First-principles data

| Compound | Space group | Case | Theory | Remark | Formation energy [eV] |
|---|---|---|---|---|---|
| Al6CoRh3Ru2 | #139 | Ru_Al^{0} defect (next to 2 Co, 4 Rh and 2 Ru), 24-site supercell, all Δμ = 0 relative to the elemental phases | r2SCAN meta-GGA | - | 2.8 |
| Cu2KSe4Ta | #6 | V_K^{0} defect, 32-site supercell, all Δμ = 0 relative to the elemental phases | SevenNet-l3i5 (machine-learned potential) | - | 2.3 |
| Cl5CoTl3 | #140 | V_Cl^{0} defect (4-fold site), 36-site supercell, all Δμ = 0 relative to the elemental phases | DFT (PBEsol) | doubtful: it relaxed to a cell whose proportions differ from the given one's by over 8% | 1.9 |
| Cd2Zn6S5Se3 | P3m1 | neutral S vacancy (site 3 of 5), 48-atom cell, from the pure elements | PET-OMat-S+D3(BJ) (machine-learned potential) | - | 3.9 |
| O4SiTi | #216 | V_O^{0} defect, 24-site supercell, all Δμ = 0 relative to the elemental phases | r2SCAN+rVV10 | doubtful: it includes the strain energy of another functional's geometry | 6.1 |
| InNi2Y | #194 | V_Ni^{0} defect, 32-site supercell, all Δμ = 0 relative to the elemental phases | MACE-MPA-0 (machine-learned potential) | - | 0.6 |
| La5Si2Te | #69 | V_La^{0} defect (site 2 of 3), 32-site supercell, all Δμ = 0 relative to the elemental phases | r2SCAN meta-GGA | doubtful: this method may have relaxed the cell to another structure than the given one | 1.5 |
| AuTiZr2 | #123 | V_Ti^{0} defect, 32-site supercell, all Δμ = 0 relative to the elemental phases | r2SCAN meta-GGA | - | 2.6 |
| Hf2InZn3 | #69 | V_Hf^{0} defect (next to 2 Hf, 2 In and 10 Zn), 36-site supercell, all Δμ = 0 relative to the elemental phases | r2SCAN+SOC | doubtful: it includes the strain energy of another functional's geometry | 2.3 |
| ScFe3 | R-3m | neutral Fe vacancy (site 3 of 3), 36-atom cell, Fe-rich | DFT (PBEsol) | - | 2.4 |
| Ca2HfSb4Zr | #10 | Zr_Hf^{0} defect, 32-site supercell, all Δμ = 0 relative to the elemental phases | SCAN+rVV10 | doubtful: it includes the strain energy of another functional's geometry | -0.5 |
| Al3Hf12Mg | #123 | V_Hf^{0} defect (site 2 of 5), 32-site supercell, all Δμ = 0 relative to the elemental phases | DFT (PBEsol) | - | 2.1 |